Compound & Symmetry & System & Functional & Remark & Energy relative to the P-6m2 order with 35% unlike pairs [meV/atom] \\
\hline
NbSeTe & P$\bar{6}$m2 & P$\bar{6}$m2 ordering, 30% unlike pairs & rVV10 & doubtful: it includes the strain energy of another functional's geometry & 5.056 \\